First-principles data

Compound  Case  Method  Remark  Result
unsupported (101) thin film of I41/amd anatase TiO₂ with a thickness of 6 metal-atom layers  2×1 cell, bare, doped with 1 N for O and 1 F for O per 39 Å² cell, dopants in the second cation layer  r2SCAN on r2SCAN+rVV10 geometries  not checked against measurements  solution energy of N taking up HF and NH₃ and giving off H₂O 1.473 eV per N; vacuum-level offset of the doped film minus that of the undoped film (dopant-side face relative to the opposite face) -0.18 eV
unsupported (100) thin film of β-phase (C2/m) Ga₂O₃ with a thickness of 6 cation layers  indexed on a 12.2 × 3.0 × 5.8 Å cell, 2×1 cell, bare, doped with 2 N for O and 1 O vacancy per 35 Å² cell, dopants in the second cation layer  LDA on r2SCAN+rVV10 geometries  not checked against measurements  dissolution energy of N from NH₃ with formation of H₂O 2.532 eV per N; vacuum-level offset of the doped film minus that of the undoped film (dopant-side face relative to the opposite face) -1.12 eV
a free-standing (-111) film of 6 cation layers cut from monoclinic (P21/c) ZrO2  bare, doped with 1 N for O and 1 F for O per 44 Å² cell, dopants in the outermost cation layer  one-shot HSE06 on r2SCAN+rVV10 orbitals and geometries  not checked against measurements  solution energy of N taking up HF and NH₃ and giving off H₂O 0.848 eV per N
Pca2_1 HfO₂ (111) slab in vacuum (6 cation layers)  polar axis c, with 1 × (OH⁻ added on the positive face and H⁺ added on the negative face), doped with 2 N for O and 1 O vacancy per 45 Å² cell, dopants in the outermost cation layer at the polarization's negative face  r2SCAN on r2SCAN+rVV10 geometries  not checked against measurements; includes a lasting rearrangement of the host  dissolution energy of N from NH₃ with formation of H₂O 2.441 eV per N